With GGA-PBE, we obtain for HfZrO4 in P-4m2 (+1.6% biaxial strain in the (110) plane) an E<sub>strain</sub> of 6.098 meV atom⁻¹ and an average in-plane stress (tensile positive) of 5.374 GPa.
Calculations on tetragonal Ti<sub>2</sub>TaC<sub>2</sub>N in I4mm, No. 107 with GGA-PBEsol yield a density of 8.600 g/cm3, an average nearest-neighbor distance of 2.116 Å, a lattice parameter along the a axis of 3.063 Å, a c-axis length of 12.95 Å and an average nearest-neighbor distance at the 6-coordinate Ta site of 2.171 Å.
Calculations on monoclinic ordered Ga<sub>0.5</sub>Al<sub>0.5</sub>N in Cm, No. 8 (-1.2% isotropic strain within the (100) plane) with CHGNet 0.3.0 (machine-learned potential) yield a volume per atom of 11.0 Å^3/atom.
Calculations on TaNbO5 in Pm (at 6 GPa) with GGA-PBEsol yield a calculated min. direct gap of 2.828 eV.
With GGA-PBE, we obtain for trigonal copper indium gallium oxide (Cu<sub>2</sub>InGaO<sub>4</sub>) in P-3m1, No. 164 (+2% biaxial strain in (10-10), no Poisson relaxation) (remark: doubtful: the gap is so narrow that the bands may be crossed or inverted) a calculated min. direct gap of 0.628 eV.
Calculations on CuZn4O5 in I-4m2 with GGA-PBEsol yield a volume per atom of 11.7 Å^3/atom.
With GGA-PBEsol, we obtain for rhombohedral indium gallium aluminum arsenide (In<sub>2</sub>GaAl<sub>2</sub>As<sub>5</sub>) in R3m, No. 160 (-1% isotropic strain within the (11-20) plane) a lattice parameter along the a axis of 4.106 Å, a c-axis length of 50.11 Å, a density of 4.915 g/cm3, an average nearest-neighbor distance of 2.472 Å, a smallest first-neighbour distance of gallium of 2.428 Å and a longest Ga bond length in the first coordination shell of 2.502 Å.
With PBE+D3(BJ), we obtain for trigonal tungsten molybdenum sulfide (WMo<sub>2</sub>S<sub>6</sub>) in P3m1, No. 156 ([11-20] axis strained uniaxially by +2%) a mean lateral strain ε<sub>lat</sub> of -0.442 %.
With PW91, we obtain for TaSbI in P-6m2 an average DOS within approximately ±0.4 eV of the Fermi level of 0.752 states/eV per atom.
Calculations on orthorhombic MnGeO<sub>4</sub> in Cmmm, No. 65 (+2% biaxial strain in (001), no Poisson relaxation) with PBEsol+U yield a total magnetic moment per atom of 0.00 μ_B/atom.
Calculations on tetragonal cesium tin lead chloride (Cs<sub>2</sub>SnPbCl<sub>6</sub>) in P4/mmm, No. 123 (+1% isotropic strain within the (001) plane) with GGA-PBE yield a directionally averaged hole effective mass (harmonic mean) of 0.151 m0, an E<sub>strain</sub> of 1.535 meV atom⁻¹ and an average in-plane stress (tensile positive) of 0.662 GPa.
With r2SCAN+rVV10, we obtain for a nanosheet of Bi<sub>5</sub>SbTe<sub>9</sub> (under an in-plane biaxial strain of -0.5%) an electron affinity (EA) of 4.20 eV.
Calculations on Pb2ZrSnO6 in Cm with r2SCAN meta-GGA yield a directionally averaged hole effective mass (harmonic mean) of 0.684 m0.
With GGA-PBEsol, we obtain for tetragonal Cs<sub>2</sub>AuPBr<sub>6</sub> in P4/mmm, No. 123 a shear modulus (VRH average) of 13.75 GPa, an isotropic Young's modulus in the Voigt–Reuss–Hill (VRH) scheme of 35.69 GPa, an elastic constant C<sub>11</sub> of 73.68 GPa, an elastic constant C<sub>12</sub> of 24.61 GPa, an elastic constant C<sub>13</sub> of 15.01 GPa and an elastic constant C<sub>33</sub> of 32.89 GPa.
Calculations on orthorhombic Pd-Au-Cu compound Pd<sub>3</sub>AuCu<sub>4</sub> in Pmm2, No. 25 with PET-OMat-S (machine-learned potential) yield a wavenumber of the lowest-lying optical phonon at the Brillouin zone centre (negative if imaginary) of 60.99 cm⁻¹.
Calculations on PbZnO2 in Pmma with DFT-LDA yield a volume per atom of 17.3 Å^3/atom.
With DFT-LDA, we obtain for hexagonal BaCl<sub>2</sub> ([11-20] axis strained uniaxially by -1%) an electron band mass of 0.56 m0.
Calculations on cubic Ag-Zn compound Ag<sub>3</sub>Zn in Pm-3m, No. 221 (cell parameters taken from Pt<sub>3</sub>Zn) with PET-OMat-S (machine-learned potential) yield a wavenumber of the lowest-lying optical phonon at the Brillouin zone centre (negative if imaginary) of 129.2 cm⁻¹.
Calculations on Mg2GeZnO4 in P4mm with GGA-PBE yield a directionally averaged hole effective mass (harmonic mean) of 1.508 m0.
Calculations on tetragonal lead ruthenium oxide (PbRuO<sub>3</sub>) in I4/mcm, No. 140 with LAK yield an average DOS within approximately ±0.2 eV of the Fermi level of 0.327 states/eV per atom, a spin polarisation of the electronic states near the Fermi level of -65.37 % and a maximum spin magnetic moment on a single atom of 1.362 μ_B.
With DFT-LDA, we obtain for Pb2ZrTiO6 in P4/mmm (at 7.5 GPa) (remark: doubtful) an electron band mass of 0.69 m0.
With GGA-PBE, we obtain for hexagonal erbium sulfide (ErS) in P6<sub>3</sub>/mmc, No. 194 a density of 7.414 g/cm3, an average nearest-neighbor distance of 2.818 Å, a lattice parameter along the a axis of 3.900 Å, a c-axis length of 6.779 Å and a d<sub>min</sub>(Er–any atom) of 2.818 Å. In the lab, ErS (Fm-3m) shows a density of 8.38 g/cm³.
Calculations on GeHf5N8 in Pm with GGA-PBE (remark: doubtful) yield a directionally averaged hole effective mass (harmonic mean) of 1.669 m0.
Calculations on rhombohedral Ni-Fe compound NiFe in R-3m, No. 166 (-0.8% isotropic strain within the (0001) plane) with GGA-PBE yield a lattice parameter along the a axis of 2.496 Å, a c-axis length of 12.45 Å, a density of 8.500 g/cm3, an average nearest-neighbor distance of 2.496 Å, a smallest first-neighbour distance of iron of 2.496 Å and a longest Fe bond length in the first coordination shell of 2.526 Å. Experimentally, unstrained NiFe (tetrataenite, P4/mmm) has a density of 8.28 g/cm³.
Calculations on Cs2SiSe3 in C2/m (+3.6% shear strain between [001] and [010]) with PBE+D3(BJ) yield a calculated energy gap of 2.08 eV.
With DFT-LDA, we obtain for RuFe in R-3m (remark: not the ground state) a total magnetic moment per atom of 0.65 μ_B/atom.
With GGA-PBE, we obtain for a nanosheet of tungsten sulfide (WS<sub>2</sub>) (uniaxial Δa/a<sub>0</sub> = +1.5%, with a the shortest lattice vector) a WF of 5.70 eV.
Calculations on orthorhombic ordered Si<sub>1.5</sub>Ge<sub>0.5</sub>C in Imm2, No. 44 with PW91 yield an average DOS within approximately ±0.2 eV of the Fermi level of 0.135 states/eV per atom.
Calculations on Co3Pt2Ni3 in P4mm with GGA-PBE yield a total magnetic moment per atom of 1.00 μ_B/atom.
With GLLB-SC, we obtain for HfZrSi2O8 in I-4 a directionally averaged hole effective mass (harmonic mean) of 1.461 m0.
With GGA-PBE, we obtain for rhombohedral zirconium platinum sulfide (Zr<sub>3</sub>PtS<sub>8</sub>) in R-3m, No. 166 (-2% isotropic strain within the (11-20) plane) an ε<sub>zz</sub> (z normal to the (11-20) plane) of 1.125 %.
Calculations on monoclinic ZnAl<sub>2</sub>P<sub>2</sub>I<sub>2</sub> in C2, No. 5 (+2% biaxial strain in (001), no Poisson relaxation) with HSE06@PBE yield a calculated energy gap of 1.76 eV.